First-principles data

At the PET-OMat-S (machine-learned potential) level, Cu7Rh in P-6m2 (remark: without LO-TO splitting) shows an ω_max(Γ) of 294 cm-1.
At the B1WC level, CrPbZnMgO6 in R3 shows a computed direct band gap of 1.581 eV.
At the GGA-PBEsol level, GaPu in I4/mmm (uniaxial [110] strain of +2.25%) shows an average volume per atom of 20.5 Å³/atom.
At the rev-vdW-DF2 level, GaYO3 in P4mm shows a ΔE_f of -2.79 eV per atom.